Simulation summary

Within rev-vdW-DF2, the (0 0 1) facet of MnP-type platinum silicide (11.8 Å film) (remark: doubtful: it includes the strain energy of another functional's geometry) is found to have a surface energy of 1.78 J m⁻².
Within DFT (PBEsol), the (001) surface of ZrRuP in Pnma (14.6 Å film) is found to have a surface energy of 2.63 J m⁻².
The (0001) surface of ilmenite-type ZnTiO3 in R-3 (18.4 Å film) was studied in DFT-LDA (remark: doubtful: it includes the strain energy of another functional's geometry), where its surface energy equals 0.98 J m⁻².
The (0001) surface of Fe2O3 in R-3c (4.4 Å film) was studied in rigid-ion Morse (force field), where its surface energy equals 3.64 J m⁻². In experiments on Fe2O3 (haematite, R-3c), the mean surface energy is 1.357 J/m² (surface free energy in vacuo).
Within PET-OMAD-S (machine-learned potential), the (010) surface of HfTaNbC3 in Imm2 (9.0 Å film) is found to have a surface energy of 1.68 J m⁻².
The (0 0 1) facet of AuGa in Pnma (6.5 Å film) was studied in PET-OMAD-S (machine-learned potential), where its surface energy equals 0.90 J m⁻².
Within DFT (PBE), the (11-20) surface of Hf2N2S in P63/mmc (7.2 Å film) is found to have a surface energy of 1.38 J m⁻².
The (10-10) facet of wurtzite gallium phosphide in P63mc (13.4 Å film) was studied in DFT (PBE), where its surface energy equals 0.64 J m⁻². Experimentally, GaP (F-43m) has a surface energy of 1.5 J/m² (single crystal, (110) face, indentation bend fracture).
The (11-20) facet of TaCu in P-6m2 (7.0 Å film) was studied in DFT (PBE), where its surface energy equals 2.02 J m⁻².
The (10-10) facet of zirconium nitride (ZrN) in P63/mmc (11.0 Å film) was studied in DFT (PBEsol), where its surface energy equals 1.78 J m⁻².
The (11-20) facet of CaMn2P2 in P-3m1 (7.5 Å film) was studied in DFT (PBEsol), where its surface energy equals 1.39 J m⁻².
Within MACE-MPA-0 (machine-learned potential), the (100) surface of SrBiO2Br in Cmcm (5.9 Å film) is found to have a surface energy of 0.69 J m⁻².
The (11-20) facet of PtCoOSe in R3m (7.7 Å film) was studied in CHGNet 0.3.0 (machine-learned potential), where its surface energy equals 0.21 J m⁻².
The (1 0 0) facet of TiNbO4 in I-4m2 (7.8 Å film) was studied in WC (remark: doubtful: it includes the strain energy of another functional's geometry), where its surface energy equals 0.71 J m⁻².
The (0 1 0) facet of FeNiB in Ima2 (10.0 Å film) was studied in SevenNet-0 (machine-learned potential), where its surface energy equals 2.37 J m⁻².
The (1 1 1) facet of bcc tantalum (9.6 Å film) was studied in DFT-LDA, where its surface energy equals 3.07 J m⁻². When Ta (Im-3m) is measured, the mean surface energy is 2.5 J/m² (solid at melting point).